## Ti2Ni in I4/mmm, tetragonal, +2.4% (001) biaxial strain, out-of-plane dimension fixed
EAM (force field) results
lowest optical phonon at the zone centre (negative if imaginary): 194.0 cm⁻¹

## V5Ru in Cmmm
PET-OMAD-S (machine-learned potential) results
lowest optical phonon at the zone centre (negative if imaginary): 209.7 cm⁻¹

## PbRuTeO6 in P312, trigonal, (0001) biaxial strain, ε = +1%
DFT-r2SCAN results
lowest optical phonon at the zone centre (negative if imaginary): 71.27 cm⁻¹

## CsKAg2ZrS4 in P2, monoclinic, (010) biaxial strain, ε = -1.2%
DFT-r2SCAN results
lowest optical phonon at the zone centre (negative if imaginary): 25.12 cm⁻¹
mean electronic relative permittivity: 4.368
long-wavelength refractive index (mean over directions): 2.090